[r2SCAN+rVV10] hydroxylated (0001) face of La2O3 in the hexagonal phase with an areal density of 10.0 OH per nm², band of the bend of OH bonded to three La (mixed with the bend of OH bonded to two La; the 2nd highest in wavenumber of 4 such; one mode per cell) at the reacting site before the step O-H* + HfCl4 → O-HfCl3* + HCl, 1.2 nm² surface cell (remark: not checked against measurements; one of several forms of this termination): infrared band strength per cell for out-of-plane polarisation = 6.6 km/mol
[r2SCAN+rVV10] zinc-blende ZnS(110), with one H2S for each top Zn, a third of them split into SH and H, band of the rock of CH3 bonded to Si (mixed with the antisymmetric Si-C stretch of CH3 bonded to Si; the 3rd highest in wavenumber of 3 such; 2 modes per cell) at the reacting site after the step S-H* + SiMe3(NMe2) → S-SiMe3* + HNMe2, 1.2 nm² cell (remark: not checked against measurements; the product may have lower forms): infrared band strength per cell for out-of-plane polarisation = 0.1 km/mol